Calculated properties

formula & space group & functional & remark & enthalpy of mixing ΔH$_{mix}$ from the I4/mmm end members PtB and AuB [meV atom⁻¹] \\
\hline
AuPtB$_{2}$ & F222, #22 & PBEsol & doubtful: the cell and its end members may not have kept one structure & 69.12 \\